Calculated properties

Within r2SCAN, a Ga atom (bonded to 4 O; 3.84 Å from the defect) at interstitial H (charge +1; as a hydroxyl; nearest metals Ga at 2.4 Å, Zn at 2.5 Å, In at 2.7 Å, Ga at 2.8 Å and In at 3.1 Å) in InGaZnO4 in the amorphous state (remark: not checked against measurements; a learned potential made the glass; without the cell's charged background, about 0.2 eV higher per unit of positive charge; with the core hole its sign may differ) is found to have a Ga 1s BE shift (initial state only) vs. mean Ga BE of the defect-free film of -0.07 eV and a defect-induced initial-state shift in the Ga 1s binding energy of the same atom of 0.04 eV.
Within HSE06 on r2SCAN geometries, an In atom (bonded to 6 O and 1 H; to 6 O without the defect; 2.01 Å from the defect) at interstitial H (charge -1; as H on metal; nearest metals Ga at 1.9 Å, In at 2.0 Å, Zn at 2.5 Å, In at 3.0 Å and In at 3.1 Å) in amorphous In-Ga-Zn-O (In:Ga:Zn = 2:1:1) (remark: such values missed their lab check, which had only other elements; a learned potential made the glass; usually not the lowest form at this charge) is found to have a ¹¹⁵In NMR quadrupolar coupling parameter C_Q of 133 MHz.
Within transition-state theory on optB88-vdW//r2SCAN+rVV10, H2 adsorbed on amorphous HfO2 at 6.7 OH per nm² with surface O-MoO2Cl* formed via O-H* + MoO2Cl2 → O-MoO2Cl* + HCl (lateral cell area: 1.19 nm²) (remark: not checked against measurements; one patch of a glass that a learned potential made) is found to have an activation energy for molecular desorption from the Arrhenius equation at 250 °C of 0.03 eV, a log10 of the rate constant for non-dissociative desorption in s⁻¹ at 150 °C of 12.3, a log10 of the rate constant for non-dissociative desorption in s⁻¹ at 250 °C of 12.4, a log10 of the rate constant for non-dissociative desorption in s⁻¹ at 350 °C of 12.5 and a log10 of the rate constant for non-dissociative desorption in s⁻¹ at 450 °C of 12.5.
the reaction TiCpCl3* + SiCl3* → TiCpCl2* + SiCl4* on Si-terminated C54-TiSi2(111) was studied in RPBE//rev-vdW-DF2 (remark: this method puts whole depositions too far uphill), where its reaction energy relative to isolated adsorbed species, without coadsorbate interactions equals 0.43 eV.
Within HISS, a vanadium interstitial in diamond cubic Si (Fd-3m, cubic) (total magnetization (μB): 4 for q = +1, 5 for q = 0) (remark: the spin is unsure; this level is far from its measurements; this method missed its lab check) is found to have a (+1/0) CTL above the VBM of 1.38 eV and a (+1/0) CTL below the CBM of 0.04 eV.
Within optB88-vdW on rev-vdW-DF2 geometries, an ordered monolayer of the thiol C12H26S (R-SH → RS* + ½ H2, R = dodecyl) on clean gold (111) surface (molecules packed at 5.49 per nm², 2 to a cell) (remark: not checked against measurements; without the metal adatoms that real thiolates bind; without the herringbone reconstruction) is found to have an average reaction energy per adsorbate (uncoated surface and gas as reference, negative = favourable) of -1.74 eV.
Within LAK + Landauer transport, Σ3 (112)[1-10] symmetric tilt grain boundary of CsCl-structured NiAl with substitutional Sn on Al sites (boundary loaded with 2.49 solute atoms per nm²) (remark: the same calculation in r2SCAN missed its lab check on pure metals' clean boundaries; may not be converged) is found to have an increase in resistance-area product over the clean boundary of 0.026 fΩ m², a RA of 0.332 fΩ m², a mean electron reflectivity of 25.7 % and a ballistic Landauer conductance per unit area of 0.7764 ×10¹⁵ S/m².
Within HISS, interstitial H near the interface of amorphous HfO2 on monolayer MoS2 (0.3 Å into the monolayer MoS2 from interface 1, bonded to 1 O at charge +1, bonded to 1 Hf at charge -1, Fermi level at the VBM of monolayer MoS2, against H2 molecules) (remark: one site in one model; its depth differs with its charge; not checked against measurements) is found to have a ΔHf (q = -1) of 3.06 eV.
Antisite disorder in IrAl (Pm-3m) (long-range order parameter 0.51, where 1 is ordered and 0 random) was studied in PBEsol (remark: the lattice partly rebuilt itself on relaxing; a cell changed shape, which a film might not allow; not fully relaxed), where its mass density equals 12.9 g/cm3 and its ΔV/V0 vs. the defect-free crystal with equal site count (uncertainty ≥ 0.5 percentage points) equals 5.5 %.
the gas-phase ion-pair formation e⁻ + Zr(NMe2)(OH) → Zr(OH)⁺ + NMe2⁻ + e⁻ was studied in B2GP-PLYP-D3(BJ)//ωB97X-D3(BJ) (remark: not checked against measurements; a ground state's spin is unsure), where its thermodynamic threshold (T = 0 K) equals 9.48 eV.
Within r2SCAN, a Ga atom (neighbours O at 1.80, 1.82, 1.85 and 1.93 Å; nearest metal In at 2.97 Å) in amorphous In-Ga-Zn-O (In:Ga:Zn = 2:2:1) (melt-quench model no. 1, without defects) (remark: not checked against measurements; a learned potential made the glass) is found to have a Ga 1s BE shift (initial state only) vs. mean Ga BE of the defect-free film of -0.05 eV.
Within r2SCAN+rVV10, the reaction MoCl5 → MoCl4* + Cl* at a full inhibitor layer of butyl(dimethylamino)dimethylsilane (bound by SiMe2(nBu)(NMe2) → SiC8H20N* + ½ H2; 2.0 per nm²) on pristine Mo(110) (lateral cell area: 1.54 nm²) (remark: not checked against measurements; other bonds change too; the inhibitors move aside, over an unknown barrier) is found to have an energy of the adsorbed products relative to the separated reactants of -6.50 eV.